Calculated properties

Within DFT (r2SCAN), ZrCo2Ge2 (space group I4/mmm, no. 139) is found to have a density of states N(E) averaged over approximately E_F ± 0.2 eV of 0.527 states/eV per atom.